First-principles data

At the HSE06 level, cubic CsRbHfCl₆ [F4̄3m, no. 216] shows a calculated electronic band gap of 5.14 eV.